Calculated properties

a Σ3(112) grain boundary in W with H in hole 1 and P for its roomy atom, in a 3-fold cell by r2SCAN meta-GGA => segregation energy per defect -0.5 eV, grain-boundary energy γ_GB 0.4 J/m2, GB excess volume 0.497 angstrom
single boron migration step along Si(2+)-O-Si(3+) at the interface between (001) Si and SiO2 with -1.2% applied strain (model B, across site 19, bridge angle 148°) by HSE06 (VASP, on a learned potential's structure, mesh: 2) => energy difference for the hop (final minus initial) 0.500 eV
substitutional carbon impurity at the a-Ti0.62(Si,Ge)0.38-on-Si0.5Ge0.5 contact (sample 1, atomic plane 4, Si site 1, first shell of 2 Ge and 2 Si) by r2SCAN (VASP, relaxed, cells: 4) => energy change on segregation from the bulk -0.11 eV, change in electron barrier height (ΔΦ_B,n) -0.004 eV, dopant-induced volume change -15.6 Å3
O/Nb/Ir/Nb(110) at -2% strain by r2SCAN (our DFT code, free layers: 2, layers: 6) => adsorption energy E_ads of the O added between 1/2 and 1 ML -4.03 eV
oxygen on a monolayer of Al on Pd on Al(111) at +2% strain by r2SCAN (our DFT code, cutoff ev: 600, free layers: 4, k points: 16, layers: 7) => adsorption energy E_ads of the O added between 1/2 and 1 ML -5.76 eV
a Σ9(114) grain boundary in Cu, second form by r2SCAN (our DFT code, on a learned potential's structure, mesh ang: 49) => grain-boundary energy γ_GB 0.782 J/m2
W Σ5(310) GB with O inserted into cavity 1 by HSE06 (our DFT code, on a learned potential's structure, mesh ang: 24) => segregation energy per defect -3.44 eV
Sb substituting for Si in the amorphous Ti0.50(Si,Ge)0.50 contact film on Si0.5Ge0.5 (site 22 with 7 Ti, 1 Ge and 1 Si neighbors, wide sample 4) by r2SCAN (our DFT code, on VASP's structure, k points: 3, spin orbit: False) => energy change on segregation from the bulk -0.79 eV, change in electron barrier height (ΔΦ_B,n) -0.01 eV
Si-site Se at the junction of amorphous Ti0.50Si0.50 with Si (sample no. 11, layer 1, site no. 3, local environment: 6 Ti, 2 Si) by r2SCAN meta-GGA => dopant-induced volume change 3.11 Å3, energy retained once the dopant has been removed 0.00014 eV, absolute value of the volume change that persists after the dopant is removed 0.074 Å3
a Σ5(210) grain boundary in Mo by r2SCAN meta-GGA => grain-boundary energy γ_GB 2.241 J/m2, GB excess volume 0.272 angstrom
Sn for Si in plane 5 (site 3, with 4 Si as neighbours) at a contact of amorphous Ni0.50Si0.50 on Si, sample 4 by HSE06+SOC => energy change on segregation from the bulk 0.06 eV, change in electron barrier height (ΔΦ_B,n) -0.026 eV
Se hopping along O-Si⁴⁺-O at a Si(001)/SiO2 interface, model A (around 21: Si-O-Si 144° and 139°) at -0.1% strain by r2SCAN (VASP, relaxed, spin orbit: False, test path: True) => activation energy for migration 0.88 eV